Crystal & System & Theory & Remark & Result \\
\hline
3-atom Ag cluster on bare β-Si$_3$N$_4$(0001) & lowest-energy structure found, unreacted with the surface & r2SCAN+rVV10 & this method missed its lab check; the surface is metastable, as it has a lower form; the flat form isn't level & binding energy per atom against isolated adatoms (positive if bound) 0.14 eV; energy to detach one atom as an isolated adatom 0.26 eV; energy per atom relative to the bulk metal 0.52 eV; binding energy per atom against free atoms (positive if bound) 2.65 eV \\
a 6-atom Mo cluster on hydroxylated monoclinic HfO2(-111), with 2.3 terminal OH and 2.3 bridging OH per nm² & lowest form found, unreacted with the surface & HSE06+D3(BJ)//r2SCAN+rVV10 & the same calculation in r2SCAN+rVV10 missed its lab check; rests on an intact structure that is metastable against reacting with the surface; the program warned about an electronic state & binding energy per atom against isolated adatoms (positive if bound) 2.03 eV; binding energy per atom against free atoms (positive if bound) 3.41 eV; energy to split into adsorbed clusters of 4 and 2 atoms 3.05 eV \\
adsorbed indium cluster of 2 atoms on the clean Ta-terminated θ-TaN(0001) surface & lowest-energy structure found, unreacted with the surface & DFT (PBEsol) & the same calculation in r2SCAN+rVV10 missed its lab check & binding energy per atom against isolated adatoms (positive if bound) 0.17 eV; energy to detach one atom as an isolated adatom 0.33 eV; binding energy per atom against free atoms (positive if bound) 3.50 eV \\
6-atom Rh nanocluster on a bare rutile TiO$_2$(110) support & lowest-energy structure found, unreacted with the surface & DFT (PBEsol) & the same calculation in r2SCAN+rVV10 missed its lab check; the program warned about an electronic state; depends on the slab's thickness & binding energy per atom against isolated adatoms (positive if bound) 1.41 eV; energy to detach one atom as an isolated adatom 1.53 eV; energy per atom relative to the bulk metal 2.06 eV; binding energy per atom against free atoms (positive if bound) 4.61 eV; energy to split into adsorbed clusters of 4 and 2 atoms 2.12 eV; energy to split into adsorbed clusters of 3 and 3 atoms 3.21 eV \\
a 2-atom Mo cluster on Ti(0001) & lowest form found, unreacted with the surface & RPBE & the same calculation in r2SCAN+rVV10 missed its lab check; the slab's magnetism may be an artefact & binding energy per atom against isolated adatoms (positive if bound) 0.38 eV; energy to detach one atom as an isolated adatom 0.77 eV; energy per atom relative to the bulk metal 1.08 eV; binding energy per atom against free atoms (positive if bound) 4.57 eV \\
Fe4/Ru(0001) & lowest-energy structure found, unreacted with the surface & RPBE & the same calculation in r2SCAN+rVV10 missed its lab check; a larger cell may hold a lower, longer shape; its magnetic state differs between methods & binding energy per atom against isolated adatoms (positive if bound) 0.13 eV; energy to detach one atom as an isolated adatom 0.22 eV; energy per atom relative to the bulk metal 0.40 eV; binding energy per atom against free atoms (positive if bound) 3.87 eV; energy to split into adsorbed clusters of 2 and 2 atoms 0.39 eV \\
Rh4 adsorbed on single-layer 1T-PtSe$_2$ & lowest-energy structure found, unreacted with the surface & HSE06+D3(BJ)//r2SCAN+rVV10 & the same calculation in r2SCAN+rVV10 missed its lab check; rests on an intact structure that is metastable against reacting with the surface & binding energy per atom against isolated adatoms (positive if bound) 0.61 eV; binding energy per atom against free atoms (positive if bound) 3.15 eV; energy to split into adsorbed clusters of 2 and 2 atoms 1.47 eV \\
a 6-atom Ir cluster on TiN(111), with a full layer of O in the places of the next N & lowest form found, unreacted with the surface & DFT (PBEsol) & the same calculation in r2SCAN+rVV10 missed its lab check; rests on an intact structure that is metastable against reacting with the surface; an idealized termination & binding energy per atom against isolated adatoms (positive if bound) 3.12 eV; energy to detach one atom as an isolated adatom 4.47 eV; energy to split into adsorbed clusters of 4 and 2 atoms 5.34 eV; energy to split into adsorbed clusters of 3 and 3 atoms 5.83 eV \\
a 3-atom Ag cluster on bare Ge(100), with buckled dimers (p(2×2)) & lowest form found, unreacted with the surface & r2SCAN+rVV10 & this method missed its lab check; may include a change of the surface itself & binding energy per atom against isolated adatoms (positive if bound) 0.28 eV; energy per atom relative to the bulk metal 0.58 eV; binding energy per atom against free atoms (positive if bound) 2.59 eV \\
Cu6 adsorbed on single-layer 1T-SnS$_2$ & lowest-energy structure found, unreacted with the surface & r2SCAN+rVV10 & this method missed its lab check; a larger cell may hold a lower, longer shape; rests on an intact structure that is metastable against reacting with the surface & binding energy per atom against isolated adatoms (positive if bound) -0.19 eV; energy to detach one atom as an isolated adatom 0.08 eV; energy per atom relative to the bulk metal 1.16 eV; binding energy per atom against free atoms (positive if bound) 2.98 eV; energy to split into adsorbed clusters of 4 and 2 atoms 0.58 eV \\
Sn_4 on clean α-Al$_2$O$_3$(0001) & lowest-energy structure found, unreacted with the surface & r2SCAN+rVV10 & this method missed its lab check; the flat form isn't level & binding energy per atom against isolated adatoms (positive if bound) 1.09 eV; energy to detach one atom as an isolated adatom 1.43 eV; binding energy per atom against free atoms (positive if bound) 3.00 eV; energy to split into adsorbed clusters of 2 and 2 atoms 2.13 eV \\
a 2-atom Cu cluster on α-cristobalite SiO2(101) with 4.9 Si-CH3 per nm² & lowest form found, unreacted with the surface & DFT (PBEsol) & the same calculation in r2SCAN+rVV10 missed its lab check & binding energy per atom against isolated adatoms (positive if bound) 1.29 eV; energy to detach one atom as an isolated adatom 2.58 eV; energy per atom relative to the bulk metal 2.44 eV; binding energy per atom against free atoms (positive if bound) 1.64 eV \\
Al2 cluster adsorbed on clean GaAs(110) & lowest-energy structure found, unreacted with the surface & HSE06+D3(BJ)//r2SCAN+rVV10 & the same calculation in r2SCAN+rVV10 missed its lab check; the flat form isn't level & binding energy per atom against isolated adatoms (positive if bound) 0.31 eV; energy to detach one atom as an isolated adatom 0.63 eV; binding energy per atom against free atoms (positive if bound) 2.62 eV \\
graphene with an adsorbed Ru_3 cluster & lowest-energy structure found, unreacted with the surface & DFT (PBEsol) & the same calculation in r2SCAN+rVV10 missed its lab check & binding energy per atom against isolated adatoms (positive if bound) 1.49 eV; energy to detach one atom as an isolated adatom 2.93 eV; energy per atom relative to the bulk metal 3.95 eV; binding energy per atom against free atoms (positive if bound) 3.82 eV \\
Al_3 cluster on Si(100)-(2×1) with H on both dimer atoms, one apiece & energetically lowest form found, including reactive binding to the surface & r2SCAN+rVV10 & this method missed its lab check; it reacts with the surface, and a lower structure may well be missing & binding energy per atom against isolated adatoms (positive if bound) 1.25 eV; energy per atom relative to the bulk metal 1.24 eV; binding energy per atom against free atoms (positive if bound) 2.49 eV \\
cluster of 3 iridium atoms on the molybdenum (110) surface with half a monolayer of oxygen ordered (2×1) in threefold hollow sites & energetically lowest form found, including reactive binding to the surface & r2SCAN+rVV10 & this method missed its lab check; may include a change of the surface itself; it reacts with the surface, and a lower structure may well be missing & binding energy per atom against isolated adatoms (positive if bound) 1.01 eV; energy per atom relative to the bulk metal 0.76 eV; binding energy per atom against free atoms (positive if bound) 6.82 eV \\
Al_2 on β-Mo$_2$N-structured tetragonal W$_2$N(001), bare surface & lowest-energy structure found, unreacted with the surface & r2SCAN+rVV10 & this method missed its lab check; the slab's magnetism may be an artefact; the surface is metastable, as it has a lower form & binding energy per atom against isolated adatoms (positive if bound) -0.06 eV; energy to detach one atom as an isolated adatom -0.13 eV; energy per atom relative to the bulk metal -0.70 eV; binding energy per atom against free atoms (positive if bound) 4.44 eV \\
2-atom Ta cluster on bare β-Mo$_2$N(001) & lowest-energy structure found, unreacted with the surface & r2SCAN+rVV10 & this method missed its lab check; rests on an intact structure that is metastable against reacting with the surface; the slab's magnetism may be an artefact & binding energy per atom against isolated adatoms (positive if bound) 0.30 eV; energy to detach one atom as an isolated adatom 0.59 eV; energy per atom relative to the bulk metal 1.73 eV; binding energy per atom against free atoms (positive if bound) 6.58 eV \\
a 2-atom Cu cluster on bare GaN(10-10) & lowest form found, unreacted with the surface & rev-vdW-DF2 & the same calculation in r2SCAN+rVV10 missed its lab check; the flat form isn't level & binding energy per atom against isolated adatoms (positive if bound) 0.39 eV; energy to detach one atom as an isolated adatom 0.79 eV; energy per atom relative to the bulk metal 1.01 eV; binding energy per atom against free atoms (positive if bound) 2.59 eV \\
a 6-atom W cluster on Cu(100) & lowest form found, unreacted with the surface & RPBE & the same calculation in r2SCAN+rVV10 missed its lab check; rests on an intact structure that is metastable against reacting with the surface & binding energy per atom against isolated adatoms (positive if bound) 2.53 eV; energy to detach one atom as an isolated adatom 2.80 eV; energy per atom relative to the bulk metal 2.15 eV; binding energy per atom against free atoms (positive if bound) 5.51 eV; energy to split into adsorbed clusters of 4 and 2 atoms 2.46 eV; energy to split into adsorbed clusters of 3 and 3 atoms 2.86 eV \\
3-atom Ir cluster on bare bixbyite In2O3(111) & energetically lowest form found, including reactive binding to the surface & DFT (PBEsol) & the same calculation in r2SCAN+rVV10 missed its lab check; it reacts with the surface, and a lower structure may well be missing & binding energy per atom against isolated adatoms (positive if bound) 0.92 eV; energy per atom relative to the bulk metal 2.03 eV; binding energy per atom against free atoms (positive if bound) 6.34 eV \\
Mo3 on S-deficient monolayer MoS$_2$ (freestanding, one S vacancy per 16 top S sites) & lowest-energy structure found, unreacted with the surface & DFT (PBEsol) & the same calculation in r2SCAN+rVV10 missed its lab check; each separated part has a vacancy of its own; rests on an intact structure that is metastable against reacting with the surface; the flat form isn't level & binding energy per atom against isolated adatoms (positive if bound) 0.15 eV; energy to detach one atom as an isolated adatom -0.14 eV \\
Co_3/ML-WS$_2$ (ML = monolayer) & lowest-energy structure found, unreacted with the surface & rev-vdW-DF2 & the same calculation in r2SCAN+rVV10 missed its lab check; rests on an intact structure that is metastable against reacting with the surface & binding energy per atom against isolated adatoms (positive if bound) 0.49 eV; energy to detach one atom as an isolated adatom 0.93 eV; energy per atom relative to the bulk metal 2.17 eV; binding energy per atom against free atoms (positive if bound) 3.00 eV \\
a 3-atom W cluster on Al(111) & lowest form found, unreacted with the surface & r2SCAN+rVV10 & this method missed its lab check & binding energy per atom against isolated adatoms (positive if bound) 1.82 eV; energy per atom relative to the bulk metal 2.88 eV; binding energy per atom against free atoms (positive if bound) 5.47 eV \\